Within DFT (r2SCAN), AcRhTcO<sub>6</sub> (P312) is found to have an average electron effective mass of 2.30 m0.

TlNb(AsO<sub>4</sub>)<sub>2</sub> (P-3m1) was studied in DFT (r2SCAN), where its average electron effective mass equals 1.10 m0.

Within DFT (r2SCAN), SmTb(PO4)2 (I-4m2) is found to have an average electron effective mass of 1.80 m0.

Within DFT (r2SCAN), TlScSiS<sub>4</sub> (P2<sub>1</sub>/m) is found to have an average electron effective mass of 1.40 m0.

Within DFT (r2SCAN), LiAg<sub>2</sub>Bi<sub>3</sub>S<sub>6</sub> (C2/m) is found to have an average electron effective mass of 0.28 m0.

Ba4Bi2O (I4/mmm) was studied in r2SCAN+rVV10, where its average electron effective mass equals 0.24 m0.

RbNaCN<sub>2</sub> (P2/c) was studied in DFT (r2SCAN), where its average electron effective mass equals 0.68 m0.

Within DFT (r2SCAN), ScMnAsO (P4/nmm) is found to have an average electron effective mass of 2.40 m0.

Sm2SiO4Te (P21/c) was studied in DFT (r2SCAN), where its average electron effective mass equals 2.20 m0.

(H3O)(HF)F (P21/c) was studied in r2SCAN+rVV10, where its average electron effective mass equals 0.56 m0.

Within DFT (r2SCAN), gallium niobate (P2/c) is found to have an average electron effective mass of 1.20 m0.

MnIn2HfO6 (R3) was studied in r2SCAN+U, where its average electron effective mass equals 0.34 m0.

Within DFT (r2SCAN), La<sub>2</sub>Cu<sub>2</sub>O<sub>2</sub>SeS (P4mm) is found to have an average electron effective mass of 0.64 m0.

C<sub>8</sub>H<sub>24</sub>N<sub>2</sub>O<sub>4</sub>S (P4<sub>2</sub>/nmc) was studied in r2SCAN+rVV10, where its average electron effective mass equals 0.99 m0.

SrYb(OH)<sub>2</sub>Br<sub>2</sub> (P3m1) was studied in DFT (r2SCAN), where its average electron effective mass equals 0.40 m0.

Rb<sub>2</sub>AgNbO<sub>4</sub> (I-4) was studied in DFT (r2SCAN), where its average electron effective mass equals 0.71 m0.